First-principles data

amorphous SiO2 with 4.1 OH per nm², band of the O-H stretch of hydrogen-bonded OH bonded to Si (one mode per cell) at the reacting site after the step O-H* + O-MoOCl3* → (O)2MoOCl2* + HCl (earlier: MoOCl4 binds at O-H and loses Cl as HCl), 1.5 nm² cell by rev-vdW-DF2 (remark: such values missed their lab check in r2SCAN+rVV10; one small patch, and a learned potential made the glass; the product may have lower forms) => harmonic wavenumber 3372 cm-1
m-HfO2, vacancy on the hafnium sublattice paired with substitutional silicon on the hafnium site, charge -3, C1 symmetry, local vibrational mode: the 2nd highest of 3, mainly a stretch of O-Si by RPBE at r2SCAN's lattice (remark: its lab check passed, but had no case like this) => harmonic wavenumber 987 cm-1